Formula & Symmetry & Theory & Remark & E_f [eV/atom] \\
\hline
CuSb2TlZn & Pmmm & LDA & doubtful: it includes the strain energy of another functional's geometry & 0.3 \\
Nb2ReS8Ta & P2/m & rev-vdW-DF2 & - & -1.0 \\